DFT results

Within r2SCAN+rVV10 on rescaled r2SCAN geometries, interstitial Cl in RhAl (Pm-3m) (most stable site, Cl next to 2 Al and 4 Rh, Cl taken from Cl2 gas) (remark: not checked against measurements; the small cell strains the interstitial, raising its energy) is found to have a dissolution energy neglecting zero-point vibrations of 7.16 eV and a solution energy E_sol with r²SCAN ZPE of 7.21 eV.
the gas-phase reaction [Ag(NH2)]2 → 2 Ag(NH2) was studied in r2SCAN-D4//PBE0-D3(BJ) (remark: not checked against measurements), where its ΔH_diss at 298 K equals 179.6 kJ/mol.
Within r2SCAN + Boltzmann transport with a constant mean free path, epsilon-zirconium(II) hydride (#139) (r2SCAN-optimized geometry) (remark: this method missed its lab check; the bands' parts of the mean Hall coefficient nearly cancel, so unequal scattering could change even its sign) is found to have an ordinary Hall coefficient for B ∥ a and ω_cτ ≪ 1 at 295 K (R_H < 0 for electrons) of -1.27 ×10⁻¹⁰ m³/C, a low-field ordinary R_H (295 K, H ∥ c) of -9.02 ×10⁻¹⁰ m³/C and an orientation-averaged normal Hall coefficient at 295 K (low field, negative for n-type conduction) of -3.85 ×10⁻¹⁰ m³/C.
The band of the antisymmetric deformation of CH3 bonded to N (mixed with the umbrella of CH3 bonded to N; 8 modes per cell) at the reacting site before the step O-H* + O-Hf(C5H5)(NMe2)2* → (O)2Hf(C5H5)(NMe2)* + HNMe2 (earlier: HfCp(NMe2)3 binds at O-H and loses NMe2 as HNMe2) on amorphous SiO2 with 4.1 OH per nm² (1.5 nm² cell) was studied in DFT (PBEsol) (remark: such values missed their lab check in r2SCAN+rVV10; one small patch, and a learned potential made the glass), where its ω_harm (intensity-weighted mean) equals 1415 1/cm.
the gas-phase reaction MoH2Cp2 + SiCl(OSiH3)3 → MoH2CpCl + Si(OSiH3)3(cyclo[CHCHCHCHCH]) (second reactant: a molecular model of a chloride; surface modeled: silica) was studied in PBE0-D3(BJ)//ωB97X-D3(BJ) (remark: not checked against measurements), where its H(products) − H(reactants) at 298 K equals 192.5 kJ/mol.
An F atom (in C4F5; bonded to C; F-C 1.31 Å; one of 4 alike) of reacted hexafluorobutadiene (split into C4F5 (on Si) and F (on Si)) on H-terminated Si(100)-(2×1) (one H per dimer atom) (areal coverage of 0.85 per square nanometer) was studied in r2SCAN ΔSCF on r2SCAN+rVV10 geometries (remark: not checked against measurements; other products may be lower), where its F 1s core-electron binding energy shift (ΔCEBE) from F attached to C by a bond of 1.31 Å in gaseous C₄F₆ equals -1.91 eV, its initial-state part of the F 1s shift (relative to F bonded to C in gaseous C4F6, 1.31 Å from its heavy neighbour) equals -0.60 eV and its final-state (screening) part of the F 1s shift (relative to F bonded to C in gaseous C4F6, 1.31 Å from its heavy neighbour) equals -1.31 eV.
A Zn atom (neighbours O at 1.93, 1.97, 2.03 and 2.08 Å; H at 1.72 Å; nearest metal In at 3.02 Å; 1.72 Å from the defect) at interstitial H (charge 0; as H on metal; nearest metals Zn at 1.7 Å, In at 1.9 Å, In at 3.4 Å, In at 3.5 Å and Zn at 3.6 Å) in In-Ga-Zn oxide (amorphous, 3:1:1 metal atomic ratio) was studied in HSE06 on r2SCAN geometries (remark: a learned potential made the glass; the structure isn't a minimum in HSE06; the isotropic part lacks core polarization; this form is never the stable one in HSE06), where its Fermi contact term a_iso for ⁶⁷Zn equals -78.6 MHz, its ⁶⁷Zn hyperfine tensor eigenvalue closest to zero equals -61.9 MHz, its ⁶⁷Zn hyperfine coupling A_yy (intermediate-magnitude principal value) equals -77.8 MHz and its ⁶⁷Zn hyperfine principal value (largest in magnitude) equals -96.1 MHz.
Within ωB97M-V without VV10//ωB97X-D3(BJ), gaseous OsF3 (name: osmium trifluoride) (remark: not checked against measurements) is found to have a static electronic polarizability (α_xx + α_yy + α_zz)/3 of 5.76 Å3.
Within PBEsol on r2SCAN+rVV10 geometries, an anatase TiO₂ supercell of 8 formula units with 1 Al and 1 P substituting for Ti (minimum-energy configuration among those examined, symmetry P1, at zero applied stress, ideal anatase axes ordered a ≤ b) (remark: not checked against measurements) is found to have a mean P Born charge Z* parallel to a of 4.31 e, a mean phosphorus dynamical effective charge along the b axis of 4.81 e, a mean Born effective charge Z*_cc of P of 4.28 e, a mean O Born charge Z* parallel to a of -2.77 e, a mean oxygen dynamical effective charge along the b axis of -2.56 e and a mean Born effective charge Z*_cc of O of -2.39 e.
B on Sb's site in AlSb (F-43m) (charge -2) was studied in DFT (PBEsol), where its nearest-neighbor B–Al distance (4 Al atoms) equals 2.12 Å and its B–Al stretching force constant for the 4 nearest Al neighbors equals 6.7 eV/Å².
an adsorbed N atom on the Ir(100) surface (N coverage 1.7 atoms/nm², lowest-energy site) was studied in RPBE on rescaled rev-vdW-DF2 geometries (remark: the same calculation in rev-vdW-DF2 missed its lab check on pure metals; the real surface reconstructs, unlike this one), where its N chemisorption energy (gas ref. NH₃ − 3/2 H₂, exothermic negative) equals 1.08 eV.
Within r2SCAN+rVV10, the reaction HfI4 → HfI3* + I* at a full inhibitor layer of acetic acid (bound by AcOH → C2H3O2* + ½ H2; 7.6 per nm²), less one molecule per cell, on clean (0001) facet of Ru (1.57 nm² supercell) (remark: not checked against measurements) is found to have an E(adsorbed products) − E(separated reactants) of -2.25 eV.
Within r2SCAN-D4/SMD//B3LYP-D4, HF₂⁻-induced rupture of the Ge–Ge bond in the model germanium cluster GeH₂(GeH₃)-GeH₃ in water with NH₄⁺ present (with 3 extra waters treated explicitly, 1 mol L⁻¹ preassembled etchant, direct pathway involving no adduct) (remark: this method missed its lab check; ωB97M-V's barriers for Ge and SiGe are far above those from measured etch rates) is found to have a ΔG‡ at 25 °C (maximum rise in G from the reactants or any prior minimum) of 151.4 kJ/mol and a per-bond log10 TST rate (rate in s⁻¹) for 1 M preassociated etchant at T = 25 °C of -13.7.
N on O's site in monoclinic HfO2 (P21/c) (in its lowest form at each charge) was studied in hybrid DFT (HSE06) (remark: the supercell may bias an open shell's anisotropy; not checked against measurements), where its linear strain dependence of the formation energy under in-plane biaxial tension on (001), defect charge +4, Fermi level pinned at the valence band edge equals -9 meV/% and its first derivative of the defect formation energy with respect to tensile strain, [100] uniaxial stress, q = +4, Fermi level pinned at the top of the valence band equals 14 meV/%.
Within optB86b-vdW, the BN/Ga₂Se₃ heterobilayer with polar α-In₂Se₃-type Ga₂Se₃ (√7×√7 on √3×√3 cells, rotated by 11°, the polar layer strained to fit, the polar layer's dipole towards BN, which lies on its fourfold side) (remark: not checked against measurements) is found to have a CBM of BN relative to the CBM of the polar layer of 2.742 eV and a BN conduction band edge position versus the vacuum level outside the polar layer's bottom surface of -2.554 eV.
An O atom (neighbours Zn at 1.83 Å (which has 3 O), In at 2.07 Å (6 O), In at 2.08 Å (5 O); 2.52 Å from the defect) at an O vacancy holding two H (charge +1; as two H on metals; the missing O was bonded to 2 In, 1 Ga and 1 Zn; nearest metals In at 2.1 Å, In at 2.1 Å, Ga at 2.3 Å, Zn at 2.8 Å and Ga at 3.3 Å) in In-Ga-Zn oxide (amorphous, 3:1:2 metal atomic ratio) was studied in LAK on r2SCAN geometries (remark: a learned potential made the glass; this form is never the stable one in HSE06), where its s-projected atomic spin population (PAW sphere) equals 0.003 electrons and its p-projected spin density integrated over the atomic PAW sphere equals 0.129 electrons.